Computed values

Compound  Symmetry  Case  Functional  Work function φ [eV]
Ca2PF(010) slab  No. 59  film 6.4 angstroms in thickness  GGA-PBEsol  2.57
RuIr3(111) slab  No. 221  film 4.4 angstroms in thickness  r²SCAN+SOC  5.35